Computed values

| Crystal | Symmetry | Theory | Average formation energy E_f for a vacancy set [eV] |
|---|---|---|---|
| LaGa2 | P6/mmm | r²SCAN | 2.14 |
| Ca2Au3Sb | Pmm2 | r²SCAN | 0.79 |
| Y4MgGaSi2 | I4/mcm | r²SCAN | 1.89 |
| CaCoNiSi2 | I-4m2 | r²SCAN | 2.09 |
| Hf3V2Si3 | P63/mcm | r²SCAN | 2.74 |
| A15 Mo3Ge | Pm-3n | r²SCAN | 2.03 |
| Ca8GaGe3 | Pm-3m | PBEsol | 1.40 |
| LaSi2 (lanthanum disilicide) | P6/mmm | r²SCAN | 0.70 |